First-principles data

With r²SCAN with HSE06 band edges, we obtain for the 4H-SiC(0001)/Gd3Si5 interface (remark: this method failed its lab check; 4f levels left out) a Schottky barrier Φ_n of 1.01 eV and a Schottky barrier Φ_p of 2.13 eV.
With r²SCAN with HSE06 band edges, we obtain for the diamond(111)/Gd interface (remark: this method failed its lab check; 4f levels left out) a Schottky barrier Φ_n of 3.94 eV and a Schottky barrier Φ_p of 1.36 eV.
With r²SCAN+rVV10 with HSE06 band edges, we obtain for monolayer arsenene on NbC(100) (remark: this method failed a lab check: a barrier's change between two contacts, against spectra) a Schottky barrier Φ_n of 0.289 eV and a Schottky barrier Φ_p of 1.815 eV.
With r²SCAN+rVV10 with HSE06 band edges, we obtain for Sn(100) bonded to rutile-type SiO2(110) a Schottky barrier Φ_n of 3.31 eV.
Calculations on P63/mmc Ti2AlC(0001) on I4/mcm AgAuF4(110) with r²SCAN+rVV10 with HSE06 band edges (remark: this method failed a lab check: a barrier's change between two metals on one substrate) yield a Schottky barrier Φ_n of 1.32 eV and a Schottky barrier Φ_p of 0.99 eV.
Calculations on the InP(110)/V3Pt interface with r²SCAN with HSE06 band edges (remark: this method failed its lab check) yield a Schottky barrier Φ_n of 0.29 eV and a Schottky barrier Φ_p of 1.04 eV.
With r²SCAN with HSE06 band edges, we obtain for the 6H-SiC(000-1)/CuGa2 interface (remark: this method failed its lab check) a Schottky barrier Φ_n of 1.78 eV and a Schottky barrier Φ_p of 1.13 eV.
With r²SCAN+rVV10 with HSE06 band edges, we obtain for W(110) on CaF2(110) (fluorite structure) a Schottky barrier Φ_n of 3.44 eV.